Computed values

r²SCAN run on (0 0 1) orthorhombic Ca2TiO4 surface [Pbam] finished: surface energy = 1.05 J/m²
r²SCAN with independent particles and G0W0's gap, at long wavelengths run on orthorhombic SrHgSb2O7 [Imma], gap: G0W0, wavelength: 589, thickness: 500 finished: long-wave refractive index by independent particles = 1.94, long-wave birefringence by independent particles = 0.053
PET-MAD, on structures that it relaxed and DFT didn't run on B2 PdCu [Pm-3m], (110) surface (remark: on (110), with the saddle 0.17 eV below the gas) finished: barrier to splitting gaseous H2 by a learned potential, which relaxed the structures = 0.00 eV
r²SCAN+rVV10 run on Na7LiCd4SnGe3S16 [P1] finished: theoretical band gap = 2.73 eV
r²SCAN+rVV10 run on monoclinic ScSiBi4 [P21/m] finished: theoretical band gap = 0.00 eV
r²SCAN run on triclinic La2MoO6 [P-1] finished: shear modulus = 48 GPa, Young's modulus = 125 GPa
r²SCAN run on hexagonal LiFe3Co3P4 [P-6m2] finished: energy of formation = -0.51 eV per atom
r²SCAN run on hexagonal YPdPt6Al4 [P-6m2] finished: energy of formation = -1.03 eV per atom